compound  space group  theory  remark  E_form [eV atom⁻¹]
Sr2NbSnO6  I4/m  RPBE  -  -2.50
Zr2PbSi3  C2/m  PET-OMat-S (machine-learned potential)  -  -0.43
B20 RuGe  -  SevenNet-l3i5 (machine-learned potential)  -  -0.29
cubic EuNbO3  -  MACE-MPA-0 (machine-learned potential)  -  -2.88
PbSi4  R3m  WC  -  0.28
WNb2CN2  Immm  PBE  -  -0.54
CoPd3GeSi3  Pm  PBEsol  -  -0.58
Hf2NCl  P-6m2  r²SCAN  doubtful: it includes the strain energy of another functional's geometry  -1.09
ordered Sc0.5Ga0.5N  P4/mmm  PET-OMAD-S (machine-learned potential)  -  -1.06
SrPbZrHfO6  I-4  MACE-MPA-0 (machine-learned potential)  -  -3.07
ReSTe  R3m  PET-OMat-S (machine-learned potential)  doubtful: it includes the strain energy of another functional's geometry  -0.01
Ni2Te3O9  P63/m  PBE+U  -  -1.24
Re2Ag  Fmmm  LAK  doubtful: it includes the strain energy of another functional's geometry  0.49
MgMnCo2Ag2  P2_1/m  PBEsol  -  0.19
PbSiCSn  P3m1  PET-MAD-S 1.6 (machine-learned potential)  doubtful: it includes the strain energy of another functional's geometry  0.37
Ga2Se2Te  R-3m  LDA  doubtful: it includes the strain energy of another functional's geometry  -0.33